First-principles data

- CH3O adsorbed on Ru(0001) precovered with 1.3 dmpd per nm², 1.59 nm² cell, dmpd: 2,4-dimethylpentadienyl: rev-vdW-DF2 shortest O–Ru bond length between adsorbate and surface 2.15 Å, C-H bond length of the adsorbed species 1.10 Å, C-O bond length of the adsorbed species 1.43 Å
- Ge–H cleavage of Ge(GeH3)3-H by NH2O⁻ (germanium cluster model, aqueous), 3 added explicit waters, c(etchant) = 1 mol/L, associative path instead of the lowest path located: PBE0-D3(BJ)/SMD//B3LYP-D4 (remark: this method missed its lab check; the vibrations don't confirm a saddle; ωB97M-V's barriers for Ge and SiGe are far above those from measured etch rates) largest free energy barrier at 25 °C measured from the reactants or any preceding minimum 123.3 kJ mol⁻¹
- substrate-free SnO2 film (tetragonal rutile, P42/mnm) with (110) orientation and 6 layers of cations, 2×1 cell, bare, doped with 2 N for O and 1 O vacancy per 43 Å² cell, dopants in the middle layers: PBEsol on r2SCAN+rVV10 geometries (remark: not checked against measurements) E_sol (NH3 in, H2O out) 2.620 eV per N, unsigned change in vacuum-level step relative to the undoped film 0.02 eV
- bare Mo(110) surface, band of the antisymmetric C-H stretch of CH3 bonded to C (6 modes per cell) at the reacting site after the step SiH3(NiPr2) → SiH3* + NiPr2*, computational cell 1.1 nm² in area: rev-vdW-DF2 (remark: the product may have lower forms) bond length averaged over the stretching bonds 1.101 Å
- ZrSiO4 [I41/amd], Pd migration by the interstitial mechanism, path: the lowest for long-range travel along one line, charge 0: r²SCAN (remark: a rival form or path lies close; not checked against measurements) lowest principal component of the activation elastic dipole tensor, transition state minus the orientation average of the ground state (positive if the crystal expands) -2.5 eV, middle principal value of the elastic dipole difference between the transition state and the orientational average of the ground state, positive for expansion -0.8 eV, max. principal value of the migration dipole tensor, transition state minus orientational average of the ground state (> 0 for expansion) 2.2 eV
- the reaction Rh(acac)(cod)* → Rh(CH3C(O)CHC(CH2)O)(cod)* + H* on Rh(111) precovered with 10.2 Si per nm², 1.57 nm² cell, acac: acetylacetonate, cod: 1,5-cyclooctadiene: rev-vdW-DF2 (remark: this method missed its lab check on clean surfaces' barriers; it binds differently on the clean surface) transition-state energy relative to that on the clean surface, both referenced to the gas phase -0.18 eV
- GaAlAs2 (space group P-4m2) in which Se replaces 1.56% of the As atoms (3.4×10²⁰ cm⁻³), long-range-ordered alloy, regularly spaced neutral dopants, constrained to the pristine r2SCAN cell, no SO coupling: LAK on r2SCAN geometries (remark: not checked against measurements) doping-induced shift of the lowest level of the split conduction band edge -0.090 eV, spectral weight of the lowest sublevel of the split CBM 42 %, ΔE of the second-lowest split CBM level (doped minus undoped) -0.025 eV, fraction of conduction-band-edge spectral weight in the second lowest of the split levels 49 %
- reactant complex of the gas-phase reaction Si(CH3)2(N(CH3)2)2 + Si(OH)3(Si(OH)3) → Si(CH3)2(N(CH3)2)(Si(OH)3) + Si(OH)3(N(CH3)2), singlet; second reactant: a molecular model of an oxygen vacancy, which is an Si-Si bond; surface modeled: silica: PW6B95-D3(BJ)//ωB97X-D3(BJ) (remark: not checked against measurements) 298 K enthalpy referenced to the isolated reactants -42.3 kJ mol⁻¹